{"formula": "the gas-phase reaction GeCl3(OiPr) → GeCl3(OH) + propene", "xc": "PBE0-D3(BJ)", "remark": "not checked against measurements", "reaction enthalpy ΔH_r at T = 298 K [kJ/mol]": 75.1, "reaction entropy at 298 K and 1 bar [J/(mol K)]": 186}
{"formula": "gas-phase oxidative addition Ru(Me-amd)2(CO) + H2O → RuH(Me-amd)2(OH)(CO)", "case": "Me-amd: N,N'-dimethylacetamidinate", "xc": "PBE0-D3(BJ)//ωB97X-D3(BJ)", "remark": "the same calculation in ωB97M-V missed its lab check on transition metals' reaction enthalpies", "enthalpy change of the reaction at 298 K [kJ/mol]": 36.5}
{"formula": "gas-phase reaction InMe2(vinyl) → InHMe2 + C2H2", "xc": "r2SCAN-D4//PBE0-D3(BJ)", "remark": "not checked against measurements", "reaction enthalpy ΔH_r at T = 298 K [kJ/mol]": 166.9}
{"formula": "gas-phase reaction OCHCHCO → CHCHO + CO", "xc": "PBE0-D3(BJ)", "remark": "not checked against measurements; a species has a lower, rearranged form", "reaction enthalpy Δ_rH at T = 298 K [kJ/mol]": 343.0, "reaction entropy at 298 K and 1 bar [J/(mol K)]": 162}
{"formula": "the gas-phase reaction CH3C(NH)NH2 → CH3CN + NH3", "xc": "r2SCAN+rVV10//PBE0-D3(BJ)", "remark": "not checked against measurements", "reaction enthalpy Δ_rH at T = 298 K [kJ/mol]": 51.7}
{"formula": "the gas-phase ligand exchange IrF6 + SiH(CH3)3 → IrHF5 + SiF(CH3)3", "xc": "CCSD(T)//ωB97X-D3(BJ)", "remark": "not checked against measurements; strong spin-orbit coupling is left out", "enthalpy change of the reaction at 298 K [kJ/mol]": -175.5}
{"formula": "gas-phase reaction between TiCl3 and atomic H yielding TiCl2 and HCl by abstraction", "xc": "PW6B95-D3(BJ)//ωB97X-D3(BJ)", "remark": "the same calculation in ωB97M-V missed its lab check on transition metals' reaction enthalpies", "enthalpy change of the reaction at 298 K [kJ/mol]": 1.0}
{"formula": "gas-phase metathesis TiCl4 + Al(N(CH3)2)3 → Ti(N(CH3)2)Cl3 + Al(N(CH3)2)2Cl", "xc": "ωB97M-V//ωB97X-D3(BJ)", "remark": "not checked against measurements", "enthalpy change of the reaction at 298 K [kJ/mol]": -56.7, "reaction Gibbs free energy (T = 100 °C, p = 1 bar) [kJ/mol]": -70.2, "reaction Gibbs free energy (T = 200 °C, p = 1 bar) [kJ/mol]": -73.6, "reaction Gibbs free energy (T = 300 °C, p = 1 bar) [kJ/mol]": -77.0, "reaction Gibbs free energy (T = 400 °C, p = 1 bar) [kJ/mol]": -80.3}
{"formula": "the gas-phase reaction BCl3 → BCl2 + Cl", "xc": "optB88-vdW//PBE0-D3(BJ)", "remark": "not checked against measurements", "reaction enthalpy Δ_rH at T = 298 K [kJ/mol]": 479.7}
{"formula": "gas-phase oxidative addition MoCp(CO)(NO) + SiH2Cl2 → Mo(SiH2Cl)CpCl(CO)(NO)", "xc": "PBE0-D3(BJ)//ωB97X-D3(BJ) (ωB97X-V for some structures)", "remark": "the same calculation in ωB97M-V missed its lab check on transition metals' reaction enthalpies", "enthalpy change of the reaction at 298 K [kJ/mol]": -120.2}
{"formula": "gas-phase reaction W(NtBu)2H(NMe2) → W(NtBu)2 + HNMe2", "xc": "r2SCAN-D4//PBE0-D3(BJ)", "remark": "not checked against measurements", "reaction enthalpy ΔH_r at T = 298 K [kJ/mol]": 340.7}
{"formula": "the gas-phase oxidative addition WCp2 + Si2H6 → W(SiH3)2Cp2", "xc": "PW6B95-D3(BJ)//ωB97X-D3(BJ)", "remark": "the same calculation in ωB97M-V missed its lab check on transition metals' reaction enthalpies; strong spin-orbit coupling is left out", "enthalpy change of the reaction at 298 K [kJ/mol]": -239.2}